First-principles data

bare Pt(111), surface Pt atom (bonded to H and 9 Pt, and to Si of the adsorbate; 0.1 Å above the adsorbate-free surface's top heavy atom) beside reacted SiH3(NiPr2) (split into C6H14NSi (on Pt) and 3 × H (on Pt)), coverage 0.94 per nm² by RPBE ΔSCF on r2SCAN+rVV10 geometries (remark: its lab check passed, but had no case like this; other products may be lower) => core-level Pt 4f7/2 binding energy (from the Fermi level, calibrated to one measured line) 71.41 eV, core-level Pt 4f7/2 binding-energy shift (relative to the substrate's own line) 0.34 eV
intermediate in the aqueous cleavage of the W-N bond of WO2(OH)-NHWO2OH (a cluster model of the oxidised surface of a nitride of W) by HF2⁻, 3 further explicit waters, etchant at 1 mol/L, a path on which the metal first binds the new group; at this point: with the bond whole and a new group other than water on the metal by B3LYP-D4/C-PCM => W-N distance (bond to the leaving group) 2.200 Å, W-F distance (new bond) 2.009 Å, angle between the new bond and the bond to the leaving group 78 degrees
polar orthorhombic (Pca21) HfO2 with Y on 6.25% of the cation sites and compensating vacancies on 1.56% of the O sites, (001) epitaxial film, biaxial strain of -2%, alloy modelled by one Hf30Y2O63 SQS, spatially uniform switching where the spacer layers turn polar and the polar layers turn into spacers by r2SCAN+rVV10 (remark: this method missed its lab check; real films switch at far lower fields) => intrinsic coercive field from the path's steepest slope (forward) 14.9 MV/cm, intrinsic coercive field from the path's steepest slope (backward) 11.6 MV/cm
dangling bond of Si3≡Si• type near the Si(001)/HfSiO4 interface, 0.5 Å into the Si from interface 2, the lower (001) face of Si against HfSiO4, total charge 0, reaction: Si-H + HF → Si-F + H2 by HSE06 + transition-state theory with a kT/h prefactor (remark: one path at one site in one model; not checked against measurements) => log10 of the zero-point-corrected forward rate per second (at 125 °C) -4.8, log10 of the zero-point-corrected forward rate per second (at 400 °C) 2.7, log10 of the zero-point-corrected reverse rate per second (at 125 °C) -11.6, log10 of the zero-point-corrected reverse rate per second (at 400 °C) -1.4
Cl-substituted cubic ZnS (F-43m) ([Cl] = 8.0×10²⁰ cm⁻³, 3.12% of S sites), neutral dopants arranged periodically, fixed undoped r2SCAN cell, without spin-orbit interaction by r²SCAN (remark: the same calculation in HSE06 missed its lab check) => rise of the absorption edge (undoped host with as many electrons in rigid bands) 1.116 eV, optical effective mass (undoped host with as many electrons in rigid bands) 0.455 m_e, unscreened plasma energy (undoped host with as many electrons in rigid bands) 1.56 eV
In-Zn-O in the amorphous phase (In:Zn at. ratio 1:2), O atom (bonded to 1 In and 3 Zn; 3.02 Å from the defect) at an O vacancy holding two H (charge +2; as one H on metal and a hydroxyl; the missing O was bonded to 2 In and 2 Zn; nearest metals Zn at 1.9 Å, In at 2.4 Å, Zn at 2.7 Å, In at 2.7 Å and Zn at 3.1 Å) by r²SCAN (remark: not checked against measurements; a learned potential made the glass; without the cell's charged background, about 0.2 eV higher per unit of positive charge; with the core hole its sign may differ) => initial-state O 1s binding-energy shift (relative to its element's mean in the defect-free film) 0.40 eV, initial-state O 1s binding-energy shift (relative to the same atom without the defect) 0.36 eV
Hf2Si2O5N2 in the amorphous state, reaction Hf-O + HCl → Hf-Cl + H-O of one molecule with one Hf-O bond, at one 2.02 Å bond picked for a low transition state, with the attacked Hf bonded to 3 O and 2 N, and the leaving O to 1 Si and 1 Hf at an angle of 104° to the bond by rev-vdW-DF2 on r2SCAN+rVV10 geometries (remark: not checked against measurements; a learned potential made the glass; the search is unsure in glasses with a metal) => energy of the molecule beside the bond before it reacts (relative to the free gas and the empty glass) 0.28 eV
HfO2 in Pca21, La on Hf's site next to Ta on Hf's site, charge -3, spin 1/2, about C1 symmetry, nucleus: Ta with 6 O at 2.00 to 2.39 Å and 1 Hf at 2.93 Å, part of the defect and with the most spin by PBEsol on HSE06 geometries (remark: the electron may be partly the host's own) => net spin on the atom (in its Voronoi cell) 0.472 electrons
rhombohedral LaAlO3 in R-3c, Si on Al's site next to a vacancy of La, in its lowest form at each charge by HSE06 (remark: rough, as the host's stress is far from linear; the supercell may bias an open shell's anisotropy; its two charges lie on unlike sites or axes; it may have changed its form; not checked against measurements) => transition level above the valence band top at +1% strain under uniaxial stress along [100] in the most favourable orientation (-1/-2) 0.671 eV
(101) surface of α-cristobalite SiO2 with a single-silanol density of 4.9 nm⁻², N atom (in a molecule with no bond to the surface; bonded to C and W; one of 2 alike) of intact adsorbed W(NtBu)2(NMe2)2, surface concentration Γ = 0.61 nm⁻² by r2SCAN+rVV10 => bond length N-C 1.44 Å, bond length N-W 1.75 Å, height above the adsorbate-free surface's top heavy atom 4.7 Å
gallium(III) arsenide (GaAs), Si_As–Va_As complex, charge -1, spin 1/2, about C1 symmetry, nucleus: Ga with 4 As at 2.44 to 2.46 Å, 4.12 Å from the atom with the most spin by r2SCAN on HSE06 geometries (remark: this charge is never the stable one) => net spin on the atom (in its Voronoi cell) 0.027 electrons
distorted form of the adsorbate-free c-TaN(100) surface, surface Ta atom (bonded to 5 N, and to N of the adsorbate; 0.6 Å below the adsorbate-free surface's top heavy atom; one of 3 alike) beside reacted Sn(NMe2)4 (split into C6H18N3Sn (on Ta) and C2H6N (on Ta)), surface concentration Γ = 0.65 nm⁻² by RPBE ΔSCF on r2SCAN+rVV10 geometries (remark: its lab check passed, but had no case like this; the thin slab distorts; the surface is metastable, as it has a lower form; the slab is probably too thin, so it may be 0.4 eV off; its calibration, in a metal, may not carry over; other products may be lower) => core-level Ta 4f7/2 binding energy (from the Fermi level, calibrated to one measured line) 23.86 eV
amorphous In-Ga oxide (In:Ga = 1:5), O atom (bonded to 1 In and 2 Ga; 1.70 Å from the defect) at interstitial H (charge -1; as a hydroxyl; nearest metals Ga at 2.4 Å, In at 2.6 Å, Ga at 2.6 Å, Ga at 2.9 Å and In at 3.2 Å) by r²SCAN (remark: such values missed their lab check; a learned potential made the glass; metals trap two of the electrons, and in HSE06 such forms are almost never as stable as charge +1; includes a lasting rearrangement of the glass) => quadrupole coupling C_Q of ¹⁷O 4.49 MHz, field-gradient asymmetry η 0.64
aluminum nitride (AlN), Re_Al center, charge +2, spin 1, about C3v symmetry, nucleus: N with 3 Al at 1.96 Å and 1 Re at 1.97 Å, 1.97 Å from the atom with the most spin by r2SCAN on HSE06 geometries (remark: in a test radical the isotropic part was over 25% off the all-electron value) => isotropic ¹⁴N hyperfine coupling a 1.68 MHz, axial ¹⁴N hyperfine coupling b (A∥ = a + 2b) -1.81 MHz
a single Sn adatom on Si(100)-(2×1), with one H on each dimer atom by HSE06//r2SCAN+rVV10 (remark: the same calculation in r2SCAN+rVV10 missed its lab check on barriers; assumes that the spin changes freely along the path) => hopping diffusion barrier in the easiest direction 1.592 eV
a Si vacancy near the interface of SiO2 on Si0.75Ge0.25(001) strained to Si, 5.0 Å into the Si0.75Ge0.25 from interface 1, at a site bonded to 1 Ge + 3 Si by TASK (remark: one site in one model; not converged with the cell's size; the same calculation in HSE06 missed its lab check) => transition level above valence band of Si0.75Ge0.25 (-1/-2) 0.54 eV
amorphous indium gallium zinc oxide with an atomic ratio of In:Ga:Zn = 1:3:2, In atom (bonded to 6 O; to 5 O without the defect; 2.75 Å from the defect) at interstitial H (charge -1; as a hydroxyl; nearest metals Ga at 2.4 Å, Ga at 2.7 Å, Ga at 2.7 Å, In at 2.7 Å and In at 2.8 Å) by r²SCAN (remark: not checked against measurements; a learned potential made the glass; metals trap two of the electrons, and in HSE06 such forms are almost never as stable as charge +1; without the cell's charged background, about 0.2 eV higher per unit of positive charge; with the core hole its sign may differ) => initial-state In 1s binding-energy shift (relative to its element's mean in the defect-free film) 0.23 eV, initial-state In 1s binding-energy shift (relative to the same atom without the defect) -0.08 eV
gaseous BCl2(NCO), name: dichloro(isocyanato)borane by binary-encounter-Bethe (BEB) theory on G0W0 levels//ωB97X-D3(BJ) (remark: not checked against measurements) => electron-impact ionization rate coefficient (Maxwellian electrons, kT = 2 eV) 1.4e-16 m³/s, electron-impact ionization rate coefficient (Maxwellian electrons, kT = 3 eV) 1.6e-15 m³/s, electron-impact ionization rate coefficient (Maxwellian electrons, kT = 5 eV) 1.3e-14 m³/s, electron-impact ionization rate coefficient (Maxwellian electrons, kT = 10 eV) 7.6e-14 m³/s
α-aluminium oxide in R-3c, rhombohedral, Pt_Al center, total magnetic moment 0 μB for q = +1 and 1 μB for q = 0 by r²SCAN (remark: the carrier changes its orbital on the way; such barriers missed their lab check, and real ones can be far lower) => Marcus capture barrier (electron capture at charge +1) 0.82 eV, classical capture barrier from the configuration-coordinate curves (hole capture at charge 0) 0.75 eV, Marcus capture barrier (hole capture at charge 0) 0.55 eV
O-deficient site (V_O) with added F close to the a-La2O3/a-HfO2 interface, at a depth of 0.5 Å in amorphous HfO2 from interface 1 by r²SCAN (remark: one site in one model; not checked against measurements) => binding energy (positive if bound) relative to a free F atom (charge +1 before and after) 7.03 eV, binding energy (positive if bound) relative to a free F atom (Fermi level at the CBM of amorphous La2O3) 6.07 eV
loss of one F atom from adsorbed SiF2I2 to the Si/Ti-terminated Ti5Si3(0001) surface, leaving SiFI2* and F* by rev-vdW-DF2 (remark: this method missed its lab check; the program warned about an electronic state; an adsorbate has partly split; the barrier may be too low, as DFT didn't follow the whole path; it probably has a faster way to split) => activation barrier from the adsorbed reactant 0.25 eV
cluster of 6 Mg atoms on the clean β-Mo2N(001) surface, most favorable adsorption geometry found, cluster unreacted with the surface by RPBE (remark: the same calculation in r2SCAN+rVV10 missed its lab check; a larger cell may hold a lower, longer shape) => binding energy per atom against isolated adatoms (positive if bound) 0.36 eV, energy to detach one atom as an isolated adatom 0.40 eV, energy per atom relative to the bulk metal -0.18 eV, binding energy per atom against free atoms (positive if bound) 1.52 eV, energy to split into adsorbed clusters of 4 and 2 atoms 0.50 eV, energy to split into adsorbed clusters of 3 and 3 atoms 0.67 eV
gas-phase abstraction Ir(cod)Cp + CH3 → Ir(cyclo[CH2CH2CHCHCH2CHCHCH])Cp + CH4, cod: 1,5-cyclooctadiene by PW6B95-D3(BJ)//ωB97X-D3(BJ) (remark: the same calculation in ωB97M-V missed its lab check on activation energies) => activation enthalpy at 298 K (from separated reactants, doublet path) 24.4 kJ/mol
Si–O bond cleavage by aqueous HF2⁻ in the low-k organosilicate cluster model Si(CH3)(OH)2-OSiH3, no additional explicit H2O molecules, 1 mol/L etchant, associative route by PBE0-D3(BJ)/SMD//B3LYP-D4 (remark: this method missed its lab check; with so few waters the barrier may be far off) => Gibbs energy barrier at 25 °C (largest rise from the reactants or any minimum reached first) 52.4 kJ/mol, log10 of the Eyring rate per bond in s⁻¹ (25 °C, 1 mol/L of etchant) 3.6
cubic yttrium(III) oxide, F_O–F_O complex, in the q = 0 charge state by r²SCAN (remark: such values missed their lab check) => initial-state O 1s binding-energy shift from the perfect crystal (one atom 2.7 Å from the defect's centre, the lower in value of 2 sorts there) -0.07 eV, initial-state O 1s binding-energy shift from the perfect crystal (one atom 2.7 Å from the defect's centre, the higher in value of 2 sorts there) 0.19 eV, initial-state O 1s binding-energy shift from the perfect crystal (one atom 2.9 Å from the defect's centre) -0.21 eV, initial-state O 1s binding-energy shift from the perfect crystal (mean over 2 atoms 3.6 Å from the defect's centre) -0.14 eV, initial-state O 1s binding-energy shift from the perfect crystal (one atom 4.0 Å from the defect's centre) 0.12 eV, initial-state O 1s binding-energy shift from the perfect crystal (one atom 4.4 Å from the defect's centre) 0.10 eV
[Ga(C6H4O2)3]³⁻ dissolved in water, octahedral, singlet, ligand bound by 6 phenolic O; ligand, in any protonation state: catecholate by B3LYP-D4/C-PCM with no outer waters => bond length from Ga to the ligand's phenolic O 2.005 Å
amorphous indium gallium zinc oxide with an atomic ratio of In:Ga:Zn = 1:3:6, Zn atom (neighbours O at 1.93, 2.01 and 2.09 Å; H at 1.63 Å; nearest metal In at 3.14 Å; 1.63 Å from the defect) at an O vacancy holding one H (charge -1; as H on metal; the missing O was bonded to 4 Zn; nearest metals Zn at 1.6 Å, Zn at 1.8 Å, Zn at 1.8 Å, Zn at 2.3 Å and Zn at 3.1 Å) by r²SCAN (remark: such values missed their lab check; a learned potential made the glass; metals trap two of the electrons, and in HSE06 such forms are almost never as stable as charge +1) => quadrupole coupling C_Q of ⁶⁷Zn -12.8 MHz, field-gradient asymmetry η 0.40
a single Zn adatom at an A step (with a square microfacet) of Rh(111) by r2SCAN+rVV10 (remark: this method missed its lab check on barriers; the slab's magnetism may be an artefact) => hopping barrier on the upper terrace 0.110 eV, hopping barrier along the step's foot 0.475 eV, barrier for descending the step by a hop, from its upper edge 0.288 eV, Ehrlich-Schwoebel barrier by a hop (descent saddle less terrace saddle) 0.244 eV, barrier for descending the step by exchange, from its upper edge 0.705 eV, Ehrlich-Schwoebel barrier by exchange (descent saddle less terrace saddle) 0.661 eV
Ga dangling bond back-bonded to three N atoms near the interface of SiO2 on the polar faces of Al0.25Ga0.75N, 0.6 Å into the Al0.25Ga0.75N from interface 1, the metal face, (0001), of Al0.25Ga0.75N against SiO2, total charge 0, reaction: among the atoms of Ga-H + HF, a step that breaks Ga-H and F-H and forms Al-F and H-H by RPBE (remark: one path at one site in one model; an end point may not be fully relaxed; the path dips below its start; not checked against measurements) => reaction energy (final less initial state) -0.68 eV
amorphous In-Ga-Zn oxide (In:Ga:Zn = 2:1:3), Zn atom (bonded to 4 O; 3.07 Å from the defect) at an O vacancy holding one H (charge +1; as H on metal; the missing O was bonded to 1 In, 1 Ga and 1 Zn; nearest metals Zn at 1.9 Å, In at 2.2 Å, In at 3.0 Å, Zn at 3.1 Å and Zn at 3.1 Å) by r²SCAN (remark: such values missed their lab check; a learned potential made the glass; includes a lasting rearrangement of the glass; the sign means little, as η is near 1) => quadrupole coupling C_Q of ⁶⁷Zn -19.3 MHz, field-gradient asymmetry η 1
Ga-Zn-O in the amorphous phase (Ga:Zn at. ratio 5:1), O atom (bonded to 3 Ga; 3.18 Å from the defect) at interstitial H (charge -1; as a hydroxyl; nearest metals Ga at 2.3 Å, Ga at 2.4 Å, Ga at 2.6 Å, Zn at 2.7 Å and Ga at 3.1 Å) by r²SCAN (remark: not checked against measurements; a learned potential made the glass; metals trap two of the electrons; without the cell's charged background, about 0.2 eV higher per unit of positive charge; with the core hole its sign may differ) => initial-state O 1s binding-energy shift (relative to its element's mean in the defect-free film) 0.09 eV, initial-state O 1s binding-energy shift (relative to the same atom without the defect) -0.28 eV
F-43m SiGe containing 7.3×10²⁰ cm⁻³ of O_Si defects (3.12% of Si sites), long-range-ordered alloy, periodic impurities in the neutral charge state, lattice vectors from r2SCAN before doping, defect point group 3m, SOC off by TASK on r2SCAN geometries (remark: not checked against measurements; another form is close in energy, and other methods may prefer it; one dopant per cell can't show mixed charge states) => number of free carriers per dopant in the host's bands 0.00